At the r²SCAN+rVV10 level, (ethylcyclopentadienyl)(pyrrolyl)ruthenium adsorbed on a full inhibitor layer of bis(dimethylamino)dimethylsilane (bound by SiMe2(NMe2)2 → SiC4H12N* + C2H6N*; 1.1 per nm²), less one molecule per cell, on bare TiN(100) slab (1.78 nm² of surface per supercell) (remark: not checked against measurements) shows a molecular adsorption energy (negative if bound) of -2.64 eV.